DFT results

compound & case & functional & remark & result \\
\hline
clean (100) surface of MgO & C atom (bonded to 3 H and C; one of 3 alike) of intact adsorbed GaEt3, coverage 0.71 per nm² & PBEsol ΔSCF on r2SCAN+rVV10 geometries & not checked against measurements & ΔBE(C 1s) vs. C bonded to 3 H and C in GaEt3(g) -1.21 eV \\
OH-terminated α-cristobalite SiO2(101) bearing 4.9 single Si–OH groups per square nanometer & C atom (in a molecule with no bond to the surface; bonded to 3 H and C; one of 3 alike) of intact adsorbed PEt3, coverage 0.61 per nm² & HSE06 ΔSCF on r2SCAN+rVV10 geometries & not checked against measurements & core-level C 1s binding-energy shift (relative to C bonded to 3 H and C in gaseous PEt3) -0.18 eV \\
fluorinated (-111) facet of m-HfO2 (θ_F = 18.3 nm⁻²) & C atom (bonded to 3 H and N; one of 3 alike) of intact adsorbed NMe3, coverage 0.76 per nm² & HSE06 ΔSCF on r2SCAN+rVV10 geometries & not checked against measurements; the surface is metastable, as it has a lower form; a bond of the surface opens & core-level C 1s binding-energy shift (relative to C bonded to 3 H and N in gaseous NMe3) 0.84 eV \\
4H-SiC with SiO2 films on its polar faces (model 4) & C atom (bonded to 1 H at 1.07 Å and 3 Si at 1.82 to 1.85 Å; bonded to the added H; 1.5 Å into the 4H-SiC from the interface at the Si face (0001) of 4H-SiC) at a regular C-C bond with added 2 H (charge 0; 0.6 Å into the 4H-SiC from the interface at the Si face (0001) of 4H-SiC) in a stack & HSE06 ΔSCF & atoms' shifts narrowly missed their lab check; one small model of the interface; the named bond stays whole, and another breaks & change in the same atom's C 1s binding energy on introducing the defect -1.01 eV \\